Calculated properties

Calculations on HfS6Sn2 (C2/m, No. 12) with r2SCAN+D3(BJ) yield a formation energy of -0.98 eV per atom.
With r2SCAN, we obtain for Pd4S (P-42_1c, No. 114) a formation energy of -0.22 eV per atom. Measurements on it find a formation enthalpy of -67 kJ/mol (298 K).
Calculations on the (110) facet of BaKSb (F-43m, No. 216) (11.5 Å thick film) with PBEsol yield a surface energy of 0.35 J/m².
Calculations on Co3Fe2Mn3 (Pmm2, No. 25) with PBEsol (remark: doubtful) yield an energy of mixing from Mn3Fe5 and Mn3Co5 in the Pmm2 structure of 1.102 meV/atom, a Poisson's ratio (Hill average) of 0.245, a longitudinal speed of sound in a polycrystal of 7.282 km/s, a transverse speed of sound in a polycrystal of 4.229 km/s and an elastic Debye temperature of 647.5 K.
Calculations on Si-site Nb (NbSi) in β-MoSi2 (1 of 18 replaced) with rev-vdW-DF2 (remark: doubtful: it includes the strain energy of another functional's geometry) yield a substitution energy of 1.90 eV.
Calculations on H4Mn2O9P2S (P1, No. 1) (two widely spaced dopants) with HLE17 (remark: not the ground state) yield a net spin moment of the cell of 16 μB and a largest spin moment on one atom of 4.043 μB.
With PET-OMAD-S (machine-learned potential), we obtain for TiTaMoRh (F-43m) a bulk modulus of 207 GPa.
With Stillinger-Weber (force field), we obtain for CdZn2STeSe (I212121) a shear modulus (Hill average) of 20.11 GPa, a Young's modulus (Hill average) of 55.68 GPa, a highest zone-centre vibration of the computed cell of 393.8 cm⁻¹, a Poisson's ratio (Hill average) of 0.385, a longitudinal speed of sound in a polycrystal of 4.375 km/s and a transverse speed of sound in a polycrystal of 1.895 km/s.
With PBEsol, we obtain for Sn substituting for Ge (9-fold site) in BaPd6Ge4 (P-6m2) (1 in 12) a substitution energy of 0.14 eV.
Calculations on ordered MgHfSb0.75As0.25 (Amm2, No. 38) with r2SCAN yield a density of 7.774 g/cm³, a mean distance to the nearest neighbour of 2.859 Å, a lattice constant a of 6.044 Å, a lattice constant b of 6.060 Å, a lattice constant c of 14.60 Å and a mean distance from Sb to its 9 nearest neighbours of 3.008 Å.
With r2SCAN+rVV10, we obtain for Pt substituting for Ni in NiGa5 (I4/mcm) (1 in 4) (remark: doubtful) a density of states within about 0.4 eV of the Fermi level of 0.210 states/eV per atom.
With r2SCAN+D3(BJ), we obtain for the (001) surface of perovskite YGaO3 (Pnma) (10.5 Å film) an electron affinity of 3.01 eV.